Task: estimate the r2SCAN ΔSCF on HSE06 geometries result for an Al atom (bonded to 4 O at 1.77 to 1.82 Å; 2.1 Å from the defect's centre; 2.8 Å into the amorphous Al2O3 from the interface) at an O vacancy (charge +2; 3.3 Å into the amorphous Al2O3 from the interface) in a stack of a-Al2O3/a-In3GaZn2O8 stack (remark: atoms' shifts narrowly missed their lab check; one small model of the interface; includes a wider rearrangement of the stack; the frozen core made Al's shifts 12% off in test molecules).
Answer: core-level shift (CLS) of Al 2p from its mean binding energy inside the pristine (defect-free) amorphous Al2O3 0.98 eV

Q: What does PBEsol ΔSCF on r2SCAN geometries give for yttrium substituting for lanthanum complexed with aluminum substituting for lanthanum in hexagonal La2O3 in P-3m1, trigonal (charge 0, atom: Al with 4 O at 1.79 to 1.81 Å and 1 Y at 3.22 Å, part of the defect) (remark: such values missed their lab check, which had only other elements)?
A: The Al 2p BE shift referenced to the aluminum-on-lanthanum defect with charge 0 is -0.01 eV.

Task: estimate the r2SCAN ΔSCF result for Al on Hf's site next to La on Zr's site in HfZrO4 in Pc (polar orthorhombic phase, Hf and Zr in alternate (001) planes, charge -2, atom: Al with 5 O at 1.82 to 2.01 Å, part of the defect) (remark: such values missed their lab check, which had only other elements).
Answer: Al 2p BE shift referenced to the aluminum-on-hafnium defect with charge -1 -0.25 eV, initial-state contribution to the Al 2p core-level shift relative to substitutional Al on the Hf site in charge state -1 -0.27 eV and final-state screening term in ΔE_B(Al 2p) relative to Al_Hf(q = -1) 0.02 eV

Task: estimate the PBEsol ΔSCF on r2SCAN geometries result for aluminum substituting for zirconium complexed with aluminum substituting for zirconium in baddeleyite (ZrO2) (charge -2, atom: Al with 6 O at 1.87 to 2.26 Å, part of the defect) (remark: such values missed their lab check, which had only other elements).
Answer: Al 2p BE shift referenced to the aluminum-on-zirconium defect with charge -1 -0.38 eV

Q: What does HSE06 ΔSCF give for an Al atom (bonded to 4 O at 1.76 to 1.86 Å and 1 F at 1.91 Å; bonded to the added F; 0.2 Å into the amorphous InGaZnO4 from the interface) at an O vacancy with added F (charge +1; 0.7 Å into the amorphous Al2O3 from the interface) in a stack of a-Al2O3/a-InGaZnO4 stack (remark: atoms' shifts narrowly missed their lab check; one small model of the interface; includes a wider rearrangement of the stack; the frozen core made Al's shifts 12% off in test molecules)?
A: The ΔE_B(Al 2p) relative to the same atom in the defect-free system is 0.62 eV.

Task: estimate the HSE06 ΔSCF on r2SCAN geometries result for Al on Si's site next to C on Si's site in 4H-SiC in P63mc (4H polytype, charge -1, on the Si site with 4 C at 1.88 to 1.89 Å, atom: Al with 4 C at 1.97 to 2.01 Å, part of the defect) (remark: such values missed their lab check, which had only other elements).
Answer: Al 2p BE shift referenced to the aluminum-on-silicon defect with charge -1 0.00 eV

Q: What does PBEsol ΔSCF on HSE06 geometries give for an Al atom (bonded to 4 O at 1.76 to 2.02 Å and 1 S at 2.26 Å; bonded to the added S; 0.1 Å into the amorphous InGa3Zn2O8 from the interface) at an O vacancy with added S (charge 0; 0.6 Å into the amorphous Al2O3 from the interface) in a stack of a-Al2O3/a-InGa3Zn2O8 stack (remark: atoms' shifts narrowly missed their lab check; one small model of the interface; includes a wider rearrangement of the stack; the frozen core made Al's shifts 12% off in test molecules; includes this model's interface dipole)?
A: The core-level shift (CLS) of Al 2p from its mean binding energy inside the pristine (defect-free) amorphous Al2O3 is -0.54 eV, the initial-state contribution to the Al 2p core-level shift relative to the mean line position inside defect-free amorphous Al2O3 is -0.14 eV and the screening contribution to the Al 2p binding-energy shift with respect to the average inside the a-Al2O3 without the defect is -0.40 eV.